Calculated properties

DFT-r2SCAN gives SmPt3Cu2 (space group P6/mmm) a rigidity modulus of 74 GPa and an elastic modulus (E) of 195 GPa.

r²SCAN+U gives a neutral O vacancy in Mg3MnO4 (space group I4/mmm) a net moment change per monovacancy (ΔM_vac) of 0.00 μ_B.

r²SCAN+rVV10 predicts that B2 CoTi has a volume of 13.2 Å³/atom.

r²SCAN+rVV10 gives ZnSO4·H2O (space group C2/c) a rigidity modulus of 26 GPa and an elastic modulus (E) of 69 GPa.

r²SCAN+rVV10 predicts that rhombohedral lithium scandium sulfide LiScS2 (space group R-3m, No. 166) has a hydrogenic donor binding energy of 36.8 meV, an effective Bohr radius of a hydrogenic donor of 10.4 Å and a total (electronic + ionic) dielectric constant ε0 for screening of a point charge of 18.1.

DFT-r2SCAN gives rhombohedral lithium cadmium oxide Li2Cd3O4 (space group R-3m, No. 166) a calculated energy band gap of 1.12 eV.

DFT-r2SCAN predicts that Sr4V4O11 (space group Pm) has a formation enthalpy of -2.94 eV/atom.

DFT-HSE06 gives LiU3O8 (space group P-6) a maximum local moment m_max of 0.88 μ_B, a magnetisation μ0M of 0.00 T and a lowest energy among non-FM spin configurations, referenced to FM of -4 meV per magnetic atom.

DFT-r2SCAN gives the (011) surface of Y2Ni2Cu (space group Immm) (no spin) an E_vac − EF of 2.92 eV.

r²SCAN+rVV10 gives the (201) monoclinic In4Se3S2 surface (space group C2/m, No. 12) an E_vac − EF of 4.78 eV.

r²SCAN+rVV10 gives cubic In27SbP26 (space group F-43m, No. 216) a formation enthalpy of -0.34 eV/atom.

a learned potential (on structures that it relaxed and DFT didn't) gives tetragonal WBaO4 (ion: H, by: interstitial, directions: 3) a ML-potential 3D percolation barrier for interstitial H migration of 0.503 eV.

DFT-r2SCAN gives orthorhombic ZnCu2GeSe2S2 (space group Pmn21, No. 31) a mass per unit volume of 5.03 g/cm³, a decomposition energy (negative if stable) of 7 meV per atom and a cohesive energy of 3.50 eV/atom.

r²SCAN+rVV10 predicts that monoclinic PdSO3 (space group C2/m, No. 12) has a mass per unit volume of 4.40 g/cm³, a decomposition energy (negative if stable) of 181 meV per atom and a cohesive energy of 4.07 eV/atom.

DFT-r2SCAN gives hexagonal strontium indium arsenide SrIn2As2 (space group P63/mmc, No. 194) a mass per unit volume of 5.44 g/cm³, a decomposition energy (negative if stable) of -62 meV per atom, a cohesive energy of 3.27 eV/atom and a D(EF) of 0.00 per eV per atom.

r²SCAN+rVV10 predicts that FeHoO3 perovskite has an energy of the next band above the CBM at the same k-point, relative to the CBM of 0.11 eV, a minimum splitting between the top two valence bands near the VBM of 0.00 eV, a hole effective mass in the lightest direction of 2.09 m_e, a hole effective mass in the heaviest direction of 2.52 m_e, an energy separation between the VBM and the opposite-spin valence band edge of 0.00 eV and a vertical energy spacing from the valence band edge to the next band below of 0.07 eV.